rVV10 predicts that Pb3GeSe4 (Pm, monoclinic) (ordered, space group P1) has an energy relative to the Pm order of -0.001 meV/atom.
PBEsol predicts that Rb2K2Ag2AsP (P1, triclinic) (P1 configuration, 50% heteroatomic pairs) has an energy relative to the Pm order of 0.211 meV/atom.
r²SCAN+rVV10 gives Mo2SSe3 (P1, triclinic) an energy relative to the Pm order of 19.94 meV/atom.
MACE-MPA-0 (machine-learned potential) gives InAu2Sb (P21/m) (P21/m order with 60% unlike pairs) (remark: doubtful: it relaxed to a cell whose proportions differ from the given one's by over 8%) an energy relative to the Pm order of 5.734 meV/atom.